{"compound": "cesium potassium tin oxide (CsKSn2O3)", "space_group": "R-3m", "method": "r2SCAN+rVV10", "crystal density [g cm⁻³]": 4.60, "E_coh per atom [eV/atom]": 4.07}
{"compound": "scandium niobium nitride (ScNbN2)", "space_group": "R-3m", "method": "DFT-PBEsol", "elastic modulus (E) [GPa]": 416}
{"compound": "Rb4Sr3Bi(CO3)4SF3", "space_group": "Pmm2", "method": "rev-vdW-DF2", "crystal density [g cm⁻³]": 3.91, "decomposition energy ΔEd (compound minus competing phases) [meV/atom]": 26}
{"compound": "Sc5CS4", "space_group": "I4/m", "method": "DFT-r2SCAN", "magnetic moment [Bohr magnetons per atom]": 0.0}
{"compound": "Ca6MgNiPt intermetallic", "space_group": "Immm", "method": "DFT-r2SCAN", "cell volume per atom [Å^3/atom]": 30}
{"compound": "Mg2Ge5N8", "space_group": "P21/m", "method": "DFT-r2SCAN", "elastic shear modulus [GPa]": 84, "elastic modulus (E) [GPa]": 212}
{"compound": "KAu5 intermetallic", "space_group": "P6/mmm", "method": "phonons alone in PBEsol, at 300 K", "electron mean free path at 300 K [nm]": 19.7}
{"compound": "platinum silicide (Pt3Si4)", "space_group": "Pnma", "method": "DFT-r2SCAN", "cell volume per atom [Å^3/atom]": 16}
{"compound": "half-Heusler IrHfSb(110) surface", "method": "DFT-r2SCAN", "surface energy γ [J m-2]": 1.8}
{"compound": "CdZnSn2GeTe3Se2", "space_group": "P3m1", "method": "DFT-r2SCAN", "elastic shear modulus [GPa]": 19, "elastic modulus (E) [GPa]": 49}
{"compound": "wurtz-kesterite ZnAg2SiS4(10-2) surface", "method": "DFT-r2SCAN", "surface energy γ [J m-2]": 0.5}
{"compound": "GeSbPSe", "space_group": "R3m", "method": "r2SCAN+rVV10", "magnetic moment [Bohr magnetons per atom]": 0.0}
{"compound": "rubidium barium oxide (Rb2Ba2O)", "space_group": "P63/mmc", "method": "DFT-r2SCAN", "ΔEf [eV/atom]": -0.8}
{"compound": "Ge2IrReS2", "space_group": "Pm", "method": "r2SCAN+rVV10", "computed Eg [eV]": 0.1}
{"compound": "Co4Cr2O9", "space_group": "P-3c1", "method": "DFT-HSE06", "computed Eg [eV]": 3.6}
{"compound": "titanium gallium oxide (Ti6Ga2O)", "space_group": "Fm-3m", "method": "Boltzmann equation in r2SCAN", "wave-like tunneling fraction of the lattice thermal conductivity at 300 K from the Boltzmann transport equation with r2SCAN [%]": 2.85, "ratio of maximum to minimum directional lattice thermal conductivity at 300 K from the Boltzmann transport equation with the r2SCAN functional": 1.00, "lattice thermal conductivity along the least conductive direction at 300 K (BTE, r2SCAN) [W m⁻¹ K⁻¹]": 12.88, "mean relative phonon linewidth at 300 K (BTE, r2SCAN) [%]": 0.77, "lattice thermal conductivity (κxx + κyy + κzz)/3 at 300 K (r2SCAN, BTE) [W m⁻¹ K⁻¹]": 12.88, "average lattice thermal conductivity at 300 K for a grain size of 50 nm (r2SCAN) [W m⁻¹ K⁻¹]": 7.9}
{"compound": "Be2ClF7", "space_group": "Cc", "method": "r2SCAN+rVV10", "ΔEf [eV/atom]": -2.4}
{"compound": "AgBi3 intermetallic", "space_group": "Imm2", "method": "r2SCAN+rVV10", "signed spin polarisation of the current (majority +, minority −) [%]": 0.00, "rms Fermi velocity [10⁵ m/s]": 9.45, "lowest intraband plasma frequency over all polarization directions [eV]": 4.88, "resistivity–mean free path product [10⁻¹⁶ Ω m²]": 14.1, "ρ0λ along the optimal transport axis [10⁻¹⁶ Ω m²]": 10.3, "(ρλ)_max (worst axis) [10⁻¹⁶ Ω m²]": 19.7}
{"compound": "silver tantalum oxide (AgTa3O8)", "space_group": "Ibam", "method": "DFT-r2SCAN", "phonon thermal conductivity κph in the direction where it is highest, from the Boltzmann equation with r2SCAN at 300 K [W m⁻¹ K⁻¹]": 3.70}
{"compound": "copper mercury gallium telluride (CuHg2GaTe4)", "space_group": "P-42m", "system": "(101) facet", "method": "r2SCAN+rVV10", "surface energy γ [J m-2]": 0.4}
{"compound": "TaMo2", "space_group": "P-3m1", "system": "(11-20) surface", "method": "DFT-r2SCAN", "surface energy γ [J m-2]": 3.0}
{"compound": "Mg4Ti3TaN8", "space_group": "R-3m", "system": "double counting: following, bands: r2scan, kelvin: 600, wavelength: 5000", "method": "r2SCAN+DMFT at 600 K with no U on the anions, paramagnetic, from the conductivity under 0.5 eV", "plasma energy from the DMFT conductivity integrated up to 0.5 eV [eV]": 2.87}
{"compound": "strontium lanthanum bismuth bromide (Sr15LaBi12Br4)", "space_group": "Im-3m", "method": "DFT (LDA)", "magnetic moment [Bohr magnetons per atom]": 0.0}
{"compound": "GdAl(BO3)2", "space_group": "Ibam", "system": "temperature: 300", "method": "DFT-HSE06", "relative contribution of four-phonon processes to the scattering of heat-carrying modes at 300 K, from the Boltzmann transport equation with HSE06 [%]": 7.0, "MFP below which phonons contribute 50% of κ_lat at 300 K (HSE06, BTE) [nm]": 21.8}
{"compound": "MgIn2SnO6", "space_group": "R3", "method": "DFT-HSE06", "magnetic moment [Bohr magnetons per atom]": 0.0}
{"compound": "GeSi3", "space_group": "R-3m", "method": "DFT-r2SCAN", "optical dielectric constant calculated with r2SCAN": 12.36}
{"compound": "Mg3Nb2O8", "space_group": "C2/m", "method": "r2SCAN, at 300 K with vibrations", "r2SCAN volume at 300 K including vibrational effects [Å^3/atom]": 11.92}
{"compound": "gallium aluminum antimonide (GaAlSb2)", "space_group": "I-42d", "method": "DFT-HSE06", "computed Eg [eV]": 1.4}
{"compound": "lead magnesium selenide (Pb4MgSe5)", "space_group": "C2/m", "system": "temperature: 600, bands: hse06", "method": "Boltzmann transport with scattering in proportion to the density of states (r2SCAN's bands fitted to HSE06's, with spin-orbit coupling)", "Seebeck coefficient S at 600 K and zero doping for a scattering rate proportional to the density of states [μV/K]": 129}
{"compound": "calcium thorium vanadium oxide (CaThV2O8)", "space_group": "I-4", "method": "DFT-PBEsol", "cell volume per atom [Å^3/atom]": 12}
{"compound": "MgAs2Te2Se2", "space_group": "R-3m", "method": "DFT-HSE06", "computed direct gap Eg^dir [eV]": 0.97}
{"compound": "FeCo2Ni3Pt3 intermetallic", "space_group": "Pmmm", "method": "DFT-r2SCAN", "maximum atomic magnetic moment μ_max [μ_B]": 3.45, "magnetic polarization J [T]": 1.14, "abs(P(EF)) [%]": 55, "E(lowest non-FM order) − E(FM) [meV per magnetic atom]": 11}